With r²SCAN, we obtain for an O atom (bonded to 2 In and 2 Zn; 3.64 Å from the defect) at an O vacancy holding one H (charge +1; as H on metal; the missing O was bonded to 1 Ga and 2 Zn; nearest metals Ga at 1.5 Å, Zn at 2.0 Å, Zn at 2.6 Å, Ga at 2.9 Å and Ga at 2.9 Å) in InGaZnO₄ quenched into the amorphous state at 3 K ps⁻¹ (remark: such values missed their lab check; a learned potential made the glass; includes a lasting rearrangement of the glass) a NQCC C_Q for ¹⁷O of -2.08 MHz and an asymmetry ηQ of the quadrupole coupling tensor of 0.56.